Computed values

At the r²SCAN level, triclinic AsCaGe₁₆Mg₁₅N₃₁ [P1] shows a decomposition energy ΔE_d (compound minus competing phases) of 40 meV per atom and an atomisation energy per atom of 4.46 eV/atom.
According to r²SCAN, Gd12Al17Si3O45N3 [P1] has a decomposition energy ΔE_d (compound minus competing phases) of 22 meV per atom and an atomisation energy per atom of 6.68 eV/atom.